| crystal | symmetry | case | theory | remark | result |
|---|---|---|---|---|---|
| Ge2PBr | - | freestanding sheet, both in-plane lattice constants changed by +2% | LDA | - | ionization potential 5.80 eV |
| hexagonal SrLa | P-6m2, No. 187 | - | MS2 | - | calculated band gap 0.00 eV |
| tetragonal La2TiFeO6 | P4/mmm, No. 123 | - | HSE06 | - | calculated band gap 0.00 eV |
| RbBr2Cl | P4/mmm | - | PET-MAD-S 1.6 (machine-learned potential) | without LO-TO splitting | highest zone-center phonon 266 cm-1 |